DFT results

r2SCAN ΔSCF predicts that a Ga atom (neighbours O at 1.83, 1.92, 1.92 and 2.06 Å; H at 1.71 Å; nearest metal Zn at 2.89 Å; 1.71 Å from the defect) at interstitial H (charge -1; as H on metal; nearest metals Ga at 1.7 Å, In at 2.0 Å, In at 2.4 Å, In at 3.2 Å and Ga at 3.4 Å) in amorphous InGaZnO4 of low density (4.75 g/cm³) (remark: not checked against measurements; a learned potential made the glass; usually not the lowest form at this charge; without the cell's charged background, about 0.2 eV higher per unit of positive charge) has a Ga 2p core-level shift (CLS) from the mean Ga binding energy in the pristine film of -0.30 eV.